DFT results

Calculations on an ordered monolayer of the phosphonic acid C6H7O3P (R-PO(OH)2 → RPO3H* + ½ H2, R = phenyl) on bare NiAl(110) with optB88-vdW on rev-vdW-DF2 geometries (remark: this kind of calculation missed its lab check) yield an energetically most favourable coverage on a per-molecule basis, of 3.46 and 4.33 of 3.46 molecules/nm². With optB88-vdW on rev-vdW-DF2 geometries, we obtain for an ordered monolayer of the alkyne C8H6 (R-C≡CH → RCC* + ½ H2, R = phenyl) on bare Al(111) surface (remark: this kind of calculation missed its lab check) a most favourable monolayer density in terms of energy per molecule (of 3.63, 4.15 and 4.84) of 4.15 molecules/nm². Calculations on an ordered monolayer of the phosphonic acid C4H11O3P (R-PO(OH)2 → RPO3H* + H*, R = butyl, H* on a surface anion) on Al$_2$O$_3$(1$\bar{1}$02) (α phase, clean surface) with r2SCAN+rVV10 on rev-vdW-DF2 geometries (remark: this kind of calculation missed its lab check; at one density or more, protons moved, so the layer isn't quite the equation's product) yield an energetically most favourable coverage on a per-molecule basis, of 2.74 and 4.11 of 2.74 molecules/nm². Calculations on an ordered monolayer of the thiol C10H5F17S (R-SH → RS* + ½ H2, R = 1H,1H,2H,2H-perfluorodecyl) on bare Rh(111) with optB88-vdW on rev-vdW-DF2 geometries (remark: this kind of calculation missed its lab check) yield a most favourable monolayer density in terms of energy per molecule (of 2.3, 2.68 and 3.22) of 3.22 molecules/nm². With optB88-vdW on rev-vdW-DF2 geometries, we obtain for an ordered monolayer of the carboxylic acid C13H23F3O2 (R-COOH → RCOO* + H*, R = 12,12,12-trifluorododecyl, H* on a surface anion) on adsorbate-free monoclinic ZrO$_2$($\bar{1}$11) surface (remark: this kind of calculation missed its lab check) an energetically most favourable coverage on a per-molecule basis, of 2.25 and 4.51 of 2.25 molecules/nm². Calculations on an ordered monolayer of the phosphonic acid C8H19O3P (R-PO(OH)2 → RPO3H* + ½ H2, R = octyl) on bare Cu(110) surface with r2SCAN+rVV10 on rev-vdW-DF2 geometries (remark: this kind of calculation missed its lab check) yield a most favourable monolayer density in terms of energy per molecule (of 3.19, 3.72 and 4.46) of 4.46 molecules/nm². Calculations on an ordered monolayer of the amine C8H19N (R-NH2 → RNH2*, R = octyl) on bare tetragonal SrTiO3(001), SrO-ended with rev-vdW-DF2 (remark: this kind of calculation missed its lab check) yield an energetically most favourable coverage on a per-molecule basis, of 3.3 and 4.95 of 4.95 molecules/nm². With BEEF-vdW on rev-vdW-DF2 geometries, we obtain for an ordered monolayer of the thiol C10H5F17S (R-SH → RS* + ½ H2, R = 1H,1H,2H,2H-perfluorodecyl) on bare Ir(111) surface (remark: this kind of calculation missed its lab check) a most favourable monolayer density in terms of energy per molecule (of 2.24, 2.62 and 3.14) of 2.62 molecules/nm². Calculations on an ordered monolayer of the sulfonic acid C6H6O3S (R-SO3H → RSO3* + ½ H2, R = phenyl) on bare Mo(110) with r2SCAN+rVV10 on rev-vdW-DF2 geometries (remark: this kind of calculation missed its lab check) yield a most favourable monolayer density in terms of energy per molecule (of 3.58, 4.09 and 4.77) of 4.77 molecules/nm². Calculations on an ordered monolayer of the amine C6H7N (R-NH2 → RNH2*, R = phenyl) on bare Pt(111) surface with BEEF-vdW on rev-vdW-DF2 geometries (remark: this kind of calculation missed its lab check; at one density or more, not every molecule is bonded to the surface) yield a most favourable monolayer density in terms of energy per molecule (of 3.75, 4.28 and 5) of 4.28 molecules/nm². Calculations on an ordered monolayer of the alcohol C8H18O (R-OH → RO* + ½ H2, R = octyl) on bare Au(111) surface with rev-vdW-DF2 (remark: this kind of calculation missed its lab check; without the herringbone reconstruction) yield a most favourable monolayer density in terms of energy per molecule (of 3.92, 4.58 and 5.49) of 4.58 molecules/nm². Calculations on an ordered monolayer of the carboxylic acid C13H26O2 (R-COOH → RCOO* + H*, R = dodecyl, H* on a surface anion) on adsorbate-free rutile-type SnO$_2$(110) with rev-vdW-DF2 (remark: this kind of calculation missed its lab check; sensitive to the slab's thickness; at one density or more, not every molecule is bonded to the surface; at one density or more, protons moved, so the layer isn't quite the equation's product) yield a most favourable monolayer density in terms of energy per molecule (of 2.33, 3.11 and 4.66) of 2.33 molecules/nm². Calculations on an ordered monolayer of the amine C6H7N (R-NH2 → RNH2*, R = phenyl) on pristine RuO$_2$(110) with rev-vdW-DF2 (remark: this kind of calculation missed its lab check; r2SCAN+rVV10's magnetism here may be an artefact; at one density or more, without spin, though the layer may be magnetic) yield a most favourable monolayer density in terms of energy per molecule (of 2.55, 3.4 and 5.1) of 2.55 molecules/nm². With BEEF-vdW on rev-vdW-DF2 geometries, we obtain for an ordered monolayer of the carboxylic acid C5H10O2 (R-COOH → RCOO* + ½ H2, R = butyl) on bare Ta(110) surface (remark: this kind of calculation missed its lab check; at one density or more, a carboxylate has bent over, and binds through its carbon too) a most favourable monolayer density in terms of energy per molecule (of 3.72, 4.35 and 5.21) of 3.72 molecules/nm². Calculations on an ordered monolayer of the thiol C11H25NS (R-SH → RS* + H*, R = 11-aminoundecyl, H* on a surface anion) on adsorbate-free rutile-type TiO$_2$(110) with BEEF-vdW on rev-vdW-DF2 geometries (remark: this kind of calculation missed its lab check; sensitive to the slab's thickness; at one density or more, not every molecule is bonded to the surface; at one density or more, protons moved, so the layer isn't quite the equation's product) yield a most favourable monolayer density in terms of energy per molecule (of 2.61, 3.49 and 5.23) of 2.61 molecules/nm². Calculations on an ordered monolayer of the carboxylic acid C5H10O2 (R-COOH → RCOO* + ½ H2, R = butyl) on bare Ti(0001) surface with rev-vdW-DF2 (remark: this kind of calculation missed its lab check; r2SCAN+rVV10's magnetism here may be an artefact; at one density or more, a carboxylate has bent over, and binds through its carbon too; at one density or more, without spin, though the layer may be magnetic) yield a most favourable monolayer density in terms of energy per molecule (of 3.85, 4.49 and 5.39) of 3.85 molecules/nm².